Simulation summary

When a Zn atom (bonded to 4 O; 3.96 Å from the defect) at an O vacancy holding one H (charge +1; as H on metal; the missing O was bonded to 1 Ga and 3 Zn; nearest metals Zn at 2.0 Å, Zn at 2.0 Å, Ga at 2.1 Å, Zn at 2.1 Å and Ga at 3.2 Å) in a-GaZnO (Ga:Zn = 1:1) is calculated with LAK on r2SCAN geometries (remark: such values missed their lab check; a learned potential made the glass), the quadrupole coupling C_Q of ⁶⁷Zn is -17.2 MHz.